Formula & Symmetry & Case & Functional & Remark & Result \\
\hline
In6NP4As & R3 & +1% biaxial strain in the (0001) plane & SevenNet-l3i5+D3(BJ) (machine-learned potential) & without LO-TO splitting & highest zone-center phonon frequency 384 cm⁻¹ \\
LuWN$_3$ (lutetium tungsten nitride) & Pm, no. 6 & - & PET-MAD-S 1.6 (machine-learned potential) & without LO-TO splitting & highest zone-center phonon frequency 883 cm⁻¹ \\
In$_2$NP & P3m1, no. 156 & - & r2SCAN & - & volume 20 Å³ per atom \\
Ti$_2$W$_3$ intermetallic & R-3m, no. 166 & - & EAM (force field) & without LO-TO splitting & highest zone-center phonon frequency 295 cm⁻¹ \\
RbZnScBr$_6$ (rubidium zinc scandium bromide) & P312, no. 149 & - & r2SCAN & - & volume 35 Å³ per atom \\
Mg6ZnAl & Pm-3 & - & HSE06 & - & bulk modulus 43 GPa \\
TiRu$_2$RhAl$_2$ intermetallic & Cmmm, no. 65 & +1.2% [010] uniaxial strain & r2SCAN & - & lowest optical phonon at the zone centre (negative if imaginary) 132.9 cm⁻¹ \\
half-Heusler ZrCoAs & - & - & WC & - & mean electron effective mass 2.41 electron masses \\
Mg3BN3 & P4/mmm & +2% uniaxial strain along [001] & r2SCAN & - & calculated band gap 0.8 eV \\
Sr6SiGeO2 & Imm2 & at 1 GPa & PBEsol & without LO-TO splitting & highest zone-center phonon frequency 356 cm⁻¹ \\
RhInO$_4$ (rhodium indium oxide) & P2$_1$/c, no. 14 & - & r2SCAN & without LO-TO splitting & highest zone-center phonon frequency 692 cm⁻¹ \\
Al$_2$PSb & Pmc2$_1$, no. 26 & - & HSE06 & - & calculated band gap 1.5 eV \\